First-principles data

With harmonic transition-state theory on r2SCAN+rVV10//rev-vdW-DF2, we obtain for the reaction Ru(acac)* + H* → Ru* + Hacac* on Ru(0001) (Hacac: acetylacetone (enol), acac: acetylacetonate) (remark: the same calculation in rev-vdW-DF2 missed its lab check on barriers) a base-10 logarithm of the per-site forward rate constant in s⁻¹ at 200 °C and unit coverages of -4.8, a base-10 logarithm of the per-site forward rate constant in s⁻¹ at 300 °C and unit coverages of -1.7, a base-10 logarithm of the per-site forward rate constant in s⁻¹ at 400 °C and unit coverages of 0.6 and a 300 °C reverse rate constant per site at unit coverages, log10(k/s⁻¹) of 4.1. With harmonic transition-state theory on RPBE//rev-vdW-DF2, we obtain for MoOCl* → MoCl* + O* on Mo(110) precovered with 10.7 O/nm² (cell cross-section 1.12 nm^2) (remark: the layer rearranges into a higher form than its reference, and a lower one may exist; the layer has a lower arrangement that the search missed; the barrier may be too high, as the path starts above the reactants' lowest state; the saddle has no imaginary mode on a rigid slab; may be too fast, as any rise to the separated fragments isn't counted) a log10 k_f(200 °C) in s⁻¹ of 1.9, a log10 k_f(300 °C) in s⁻¹ of 3.9 and a log10 k_f(400 °C) in s⁻¹ of 5.3.